DFT results

Compound, Space group, Case, Functional, Remark, e²qQ/h of ⁹⁹Tc [MHz]
rutile TiO2, P42/mnm, "Tc on Ti's site, charge +2, spin 1/2, about C2 symmetry, nucleus: Tc with 6 O at 1.74 to 2.12 Å, part of the defect and with the most spin", r2SCAN on HSE06 geometries, not checked against measurements, -57.9